According to r2SCAN+U+rVV10, GaV(OH)6 in P1 has an energy of formation of -1.5 eV/atom.

According to HSE06 hybrid DFT, BaPtH6 in R-3m has a calculated least direct gap of 4.17 eV.

According to r2SCAN meta-GGA, LiSbSe2 in Cm has a density of 4.87 g/cm³, an energy above competing phases of 9 meV/atom and a cohesive energy of 3.00 eV/atom.

At the r2SCAN+U level, Li4CrV3O8 in C2/m (remark: the magnetic order is undecided) shows a net moment of 0.2 μB/atom.

At the DFT (PBE) level, Cs4TlIBr4 in P-1 shows a net moment of 0.0 μB/atom.

At the r2SCAN+rVV10 level, CsCuCdSe2 in Cccm shows a net moment of 0.0 μB/atom.

According to HSE06 hybrid DFT, cubic K3ScF6 has a calculated band gap of 8.5 eV.

At the G₀W₀@r2SCAN level, benitoite-type BaTiSi3O9 shows a calculated excess of the least direct gap over the band gap by G0W0, before the exciton of 0.03 eV.

At the r2SCAN meta-GGA level, tantalum phosphide (TaP) in I4_1md shows a volume of 16 Å³/atom.

According to PBEsol+DMFT at 600 K with a fixed double counting, paramagnetic, Ni2VSn in I4/mmm (double counting: fixed, kelvin: 600) has a paramagnet's gap by DMFT of 0.0 eV, a mass enhancement by DMFT of 2.0, an electronic heat capacity coefficient γ by DMFT, per formula unit of 20.0 mJ/(mol K²), a paramagnet's largest lasting local moment along one axis by DMFT of 1.2 μB and a largest instantaneous local moment along one axis by DMFT of 2.22 μB.

At the r2SCAN meta-GGA level, NbPtB in Cmcm shows a shear modulus of 134.2 GPa.

At the r2SCAN meta-GGA level, Mg5Hg3 in P6_3/mcm shows a net moment of 0.0 μB/atom.